Computed values

Compound & System & Method & Remark & Ruthenium 3d5/2 core-electron binding energy shift (ΔCEBE) from the same level in the substrate [eV] & Ru 3d5/2 BE shift from the substrate line (initial-state part only) [eV] & Final-state contribution to the Ru 3d5/2 core-level shift relative to the substrate peak [eV] \\
\hline
clean RuAl(110) slab & surface Ru atom (bonded to H, 6 Al and 4 Ru; level with the adsorbate-free surface's top heavy atom; one of 2 alike) beside reacted PH3 (split into HP (on Ru) and 2 × H (on Ru)), coverage 1.00 per nm² & r2SCAN ΔSCF on r2SCAN+rVV10 geometries & its lab check passed, but had no case like this; other products may be lower & -0.05 & 0.04 & -0.09 \\